Crystal; Space group; System; Functional; Result
TiFeH; #51; -; PBEsol+SOC; density of states N(E) averaged over approximately EF ± 0.4 eV 0.633 states/eV per atom
Ba3FeN3; #176; N-site P, 1 in 12; DFT (r2SCAN); "density of states N(E) averaged over approximately EF ± 0.4 eV 0.175 states/eV per atom; net spin magnetic moment per cell 0.011 Bohr magnetons; largest atomic spin magnetic moment 1.942 Bohr magnetons"
Y8As3Te4Se; #166; neutral native Y interstitial, 32-atom cell; DFT (r2SCAN); density of states N(E) averaged over approximately EF ± 0.4 eV 0.457 states/eV per atom
ScCu2Si2; I4/mmm; Ti substituting for Sc, 1 in 5; DFT-LDA; density of states N(E) averaged over approximately EF ± 0.4 eV 0.268 states/eV per atom
La7Ir3; #186; neutral H at an interstitial site, 40-atom cell; r²SCAN+SOC; density of states N(E) averaged over approximately EF ± 0.4 eV 0.954 states/eV per atom
HfPt2Si2; #139; neutral vacant Hf site, 25-atom cell; DFT (PBEsol); density of states N(E) averaged over approximately EF ± 0.4 eV 0.522 states/eV per atom
Co5NiSe8; #119; -; DFT (PBEsol); density of states N(E) averaged over approximately EF ± 0.4 eV 0.613 states/eV per atom
V3Ir2; Fmmm; -; MS-PBEl; density of states N(E) averaged over approximately EF ± 0.4 eV 0.880 states/eV per atom
D022 TiAl3; I4/mmm; -; DFT-LDA; density of states N(E) averaged over approximately EF ± 0.4 eV 0.466 states/eV per atom
Ba2PdAu3Ga4; #115; neutral vacant Ba site, 30-atom cell; BEEF-vdW; density of states N(E) averaged over approximately EF ± 0.4 eV 0.517 states/eV per atom
ZrTi4NbN6; #10; neutral Nb antisite on the Ti site (site 1 of 2), 24-atom cell; MS1; density of states N(E) averaged over approximately EF ± 0.4 eV 0.418 states/eV per atom
Sc3NiAu2; #164; -; DFT-LDA; density of states N(E) averaged over approximately EF ± 0.4 eV 0.817 states/eV per atom
Mo2AsP2; #8; -; DFT (PBEsol); "density of states N(E) averaged over approximately EF ± 0.4 eV 0.251 states/eV per atom; mixing energy relative to Mo2P3 and Mo2As3 in the P-6m2 structure 30.48 meV per atom"
Sc3Co8Sn; #156; Co-site Ru (site 1 of 4), 1 in 24; N12; "density of states N(E) averaged over approximately EF ± 0.4 eV 1.308 states/eV per atom; spin polarization P close to the Fermi level -35.83 %; net spin magnetic moment per cell 19.19 Bohr magnetons; largest atomic spin magnetic moment 1.029 Bohr magnetons"
MgPt4Pd4; #139; -; mBEEF; density of states N(E) averaged over approximately EF ± 0.4 eV 0.960 states/eV per atom
CoPd5; #155; Co-site Ni, 1 in 4; HISS; "density of states N(E) averaged over approximately EF ± 0.4 eV 0.459 states/eV per atom; spin polarization P close to the Fermi level -54.36 %; net spin magnetic moment per cell 13.96 Bohr magnetons; largest atomic spin magnetic moment 2.707 Bohr magnetons"